Simulation summary

crystal & symmetry & case & method & result \\
\hline
BaCoRhGe2(001) slab & I-4m2 & terminated by half a plane of Ba over Ge & DFT (r2SCAN) & WF 1.36 eV \\
ScxY1−xGe (x = 0.5) & Cmcm & disordered solid solution & DFT (r2SCAN) & heat of formation -0.91 eV per atom \\
orthorhombic perovskite ScCrO3(100) slab & - & terminated by 2 O over ScO & r2SCAN+U & shift of the outer O atoms toward the vacuum, relative to the slab midplane -0.20 Å \\
Bi2(CO3)3(111) slab & I213 & terminated by 3 O over 3 O and BiC3O3, from the bulk band edges & hybrid DFT (HSE06) & ionisation energy 8.14 eV \\